Computed values

Cs$_{2}$LiInBi$_{2}$ [Ibam, #72] by DFT-HSE06 -> calculated min. direct gap 0.89 eV, calculated E$_{g}$ (with SOC) 0.16 eV, calculated direct band gap with SOC 0.28 eV
SrZn$_{2}$AlGe [Imm2, #44] by DFT-r2SCAN -> compression modulus 64 GPa
Ti$_{2}$Ir$_{3}$Sn$_{2}$ [R3m, #160] by DFT-r2SCAN -> heat of formation -0.66 eV/atom
Y$_{8}$IrIn$_{3}$ [P6$_{3}$mc, #186] by DFT-r2SCAN -> electron occupation of the 4d subshell per yttrium atom 2.0, occupied Y 4d band center relative to the Fermi level -1.66 eV, electron occupation of the 5d subshell per iridium atom 7.9, occupied Ir 5d band center relative to the Fermi level -2.82 eV, electron occupation of the 5s subshell per indium atom 1.2, occupied In 5s band center relative to the Fermi level -5.85 eV